Computed values

SOGGA run on orthorhombic Zr4As3O (Cmmm, No. 65) finished: density of states within about 0.2 eV of the Fermi level = 0.470 states/eV per atom
HSE03 run on trigonal Mo2S2SeTe (P3m1, No. 156) finished: calculated smallest direct gap = 1.388 eV
LDA (VWN) run on Y3Ni2MnAl3 (P-62m), spins parallel finished: net magnetic moment = 0.29 μB per atom
DFT (PBEsol) run on monoclinic Ti3Te4 (C2/m, No. 12) finished: density of states within about 0.2 eV of the Fermi level = 0.812 states/eV per atom
DFT (PBEsol) run on YScIn2N4 (R3m), +3% biaxial strain in the (0001) plane, other dimensions held finished: hole mass (harmonic mean over directions) = 0.631 m_e, mean in-plane stress, positive in tension = 11.89 GPa
DFT (PBEsol) run on LiNbO3-type ZnSnO3 (R3c, No. 161), -0.75% biaxial strain in the (11-20) plane finished: volume = 11.2 Å³ per atom
DFT (r2SCAN) run on palmierite-type Ba3V2O8, -2% biaxial strain in the (0001) plane finished: hole mass (harmonic mean over directions) = 2.250 m_e, energy relative to the unstrained cell = 5.875 meV/atom, mean in-plane stress, positive in tension = -2.772 GPa
rVV10 run on triclinic C12H4P2Se2 (P-1, No. 2) finished: hole mass (harmonic mean over directions) = 1.668 m_e